{"formula": "Y3AsTe2", "sg": "P-3m1", "case": "+1.5% biaxial strain in the (0001) plane", "xc": "DFT-PBEsol", "remark": "without LO-TO splitting", "highest phonon wavenumber at q = 0 (without LO–TO splitting) [cm-1]": 207}
{"formula": "GeF4", "sg": "No. 217", "case": "at 1 GPa", "xc": "DFT (LDA)", "remark": "without LO-TO splitting", "highest phonon wavenumber at q = 0 (without LO–TO splitting) [cm-1]": 749}
{"formula": "InAgS2", "sg": "No. 115", "xc": "DFT-r2SCAN", "remark": "without LO-TO splitting", "highest phonon wavenumber at q = 0 (without LO–TO splitting) [cm-1]": 292}
{"formula": "HfSrO3", "sg": "No. 63", "case": "under biaxial strain of -2% in the (001) plane", "xc": "DFT-PBEsol", "remark": "without LO-TO splitting", "highest phonon wavenumber at q = 0 (without LO–TO splitting) [cm-1]": 830}
{"formula": "Sn2YIn", "sg": "No. 123", "xc": "vdW-DF", "remark": "without LO-TO splitting", "highest phonon wavenumber at q = 0 (without LO–TO splitting) [cm-1]": 134}
{"formula": "TiRuFeGe", "sg": "F-43m", "case": "+3% uniaxial strain along [001]", "xc": "WC", "remark": "without LO-TO splitting", "highest phonon wavenumber at q = 0 (without LO–TO splitting) [cm-1]": 270}
{"formula": "Sn2YMg", "sg": "No. 123", "case": "applied [001]–[110] shear of +2.25%", "xc": "HISS", "remark": "without LO-TO splitting", "highest phonon wavenumber at q = 0 (without LO–TO splitting) [cm-1]": 213}
{"formula": "Au2ZrSr", "sg": "No. 123", "xc": "PET-OMat-S (machine-learned potential)", "remark": "without LO-TO splitting", "highest phonon wavenumber at q = 0 (without LO–TO splitting) [cm-1]": 148}
{"formula": "CuAgIn2Se2Te2", "sg": "P1", "xc": "MACE-MPA-0 (machine-learned potential)", "remark": "without LO-TO splitting", "highest phonon wavenumber at q = 0 (without LO–TO splitting) [cm-1]": 184}
{"formula": "D03-ordered AlFe3", "case": "under biaxial strain of +2.4% in the (111) plane", "xc": "DFT-r2SCAN", "remark": "without LO-TO splitting", "highest phonon wavenumber at q = 0 (without LO–TO splitting) [cm-1]": 361}
{"formula": "MgZnSi2Sb3P", "sg": "P1", "case": "-0.8% uniaxial strain along [001]", "xc": "DFT-PBEsol", "remark": "without LO-TO splitting", "highest phonon wavenumber at q = 0 (without LO–TO splitting) [cm-1]": 435}
{"formula": "Ni2W", "sg": "No. 63", "xc": "DFT-PBEsol", "remark": "without LO-TO splitting", "highest phonon wavenumber at q = 0 (without LO–TO splitting) [cm-1]": 277}
{"formula": "BiIn2Ni4Ti4Sb", "sg": "No. 82", "case": "under biaxial strain of -1% in the (001) plane", "xc": "HSEsol", "remark": "without LO-TO splitting", "highest phonon wavenumber at q = 0 (without LO–TO splitting) [cm-1]": 285}
{"formula": "Zn2HgMg2Se5", "sg": "No. 160", "case": "+2% strain applied along the [11-20] axis", "xc": "PET-OMat-S+D3(BJ) (machine-learned potential)", "remark": "without LO-TO splitting", "highest phonon wavenumber at q = 0 (without LO–TO splitting) [cm-1]": 325}
{"formula": "InZn3Zr4", "sg": "No. 123", "xc": "SevenNet-0 (machine-learned potential)", "remark": "without LO-TO splitting", "highest phonon wavenumber at q = 0 (without LO–TO splitting) [cm-1]": 189}
{"formula": "AuTa4", "sg": "No. 87", "case": "+2% (110) biaxial strain, out-of-plane dimension fixed", "xc": "PET-OMAD-S (machine-learned potential)", "remark": "without LO-TO splitting", "highest phonon wavenumber at q = 0 (without LO–TO splitting) [cm-1]": 155}
{"formula": "In3AsSb2", "sg": "P-3m1", "xc": "DFT-PBEsol", "remark": "without LO-TO splitting", "highest phonon wavenumber at q = 0 (without LO–TO splitting) [cm-1]": 124}
{"formula": "Ti3Co2Ni3", "sg": "P-62m", "xc": "DFT-PBEsol", "remark": "without LO-TO splitting", "highest phonon wavenumber at q = 0 (without LO–TO splitting) [cm-1]": 290}
{"formula": "AlMo3Zr3Ta", "sg": "No. 146", "xc": "PET-OMAD-S (machine-learned potential)", "remark": "without LO-TO splitting", "highest phonon wavenumber at q = 0 (without LO–TO splitting) [cm-1]": 299}
{"formula": "In5AlP4Sb2", "sg": "P3m1", "case": "-1.5% uniaxial strain along [1-100]", "xc": "DFT-r2SCAN", "remark": "without LO-TO splitting", "highest phonon wavenumber at q = 0 (without LO–TO splitting) [cm-1]": 428}
{"formula": "InZnNO", "sg": "No. 26", "xc": "DFT-PBEsol", "remark": "without LO-TO splitting", "highest phonon wavenumber at q = 0 (without LO–TO splitting) [cm-1]": 595}
{"formula": "Ni3Ca2", "sg": "No. 164", "case": "constrained to the Sr2Ni3 lattice", "xc": "DFT-r2SCAN", "remark": "without LO-TO splitting", "highest phonon wavenumber at q = 0 (without LO–TO splitting) [cm-1]": 258}
{"formula": "Rh5Cu", "sg": "P4/mmm", "case": "at 4 GPa", "xc": "DFT-r2SCAN", "remark": "without LO-TO splitting", "highest phonon wavenumber at q = 0 (without LO–TO splitting) [cm-1]": 261}
{"formula": "RuNaF6", "sg": "No. 149", "xc": "DFT-r2SCAN", "remark": "without LO-TO splitting", "highest phonon wavenumber at q = 0 (without LO–TO splitting) [cm-1]": 658}
{"formula": "PtRuO4", "sg": "No. 65", "case": "under biaxial strain of -2.4% in the (001) plane", "xc": "DFT-HSE06", "remark": "doubtful: the run may have ended in a false, metastable or unconverged electronic or spin state; without LO-TO splitting", "highest phonon wavenumber at q = 0 (without LO–TO splitting) [cm-1]": 832}
{"formula": "Zn2HgSeTe2", "sg": "No. 44", "xc": "PET-MAD-S 1.6+D3(BJ) (machine-learned potential)", "remark": "without LO-TO splitting", "highest phonon wavenumber at q = 0 (without LO–TO splitting) [cm-1]": 201}
{"formula": "Pb3STe2", "sg": "No. 44", "case": "constrained to the Hg3STe2 lattice", "xc": "PET-MAD-S 1.6 (machine-learned potential)", "remark": "doubtful: the cells may differ in a second way, such as a distortion that only some of them made, so their differences needn't come from the stated change; without LO-TO splitting", "highest phonon wavenumber at q = 0 (without LO–TO splitting) [cm-1]": 239}
{"formula": "InAlGa2As3Sb", "sg": "No. 8", "case": "under biaxial strain of -1% in the (100) plane", "xc": "DFT-PBEsol", "remark": "without LO-TO splitting", "highest phonon wavenumber at q = 0 (without LO–TO splitting) [cm-1]": 362}
{"formula": "NbScO4", "sg": "No. 36", "case": "under biaxial strain of +0.8% in the (001) plane", "xc": "DFT-PBEsol", "remark": "without LO-TO splitting", "highest phonon wavenumber at q = 0 (without LO–TO splitting) [cm-1]": 937}
{"formula": "IrKS2", "sg": "No. 164", "xc": "DFT-PBEsol", "remark": "without LO-TO splitting", "highest phonon wavenumber at q = 0 (without LO–TO splitting) [cm-1]": 345}
{"formula": "SnCdPb2Se4", "sg": "No. 160", "case": "+0.8% strain applied along the [0001] axis", "xc": "MACE-MPA-0 (machine-learned potential)", "remark": "without LO-TO splitting", "highest phonon wavenumber at q = 0 (without LO–TO splitting) [cm-1]": 165}
{"formula": "Rb4AuCl3", "sg": "Pm-3m", "xc": "PET-MAD-S 1.6 (machine-learned potential)", "remark": "without LO-TO splitting", "highest phonon wavenumber at q = 0 (without LO–TO splitting) [cm-1]": 117}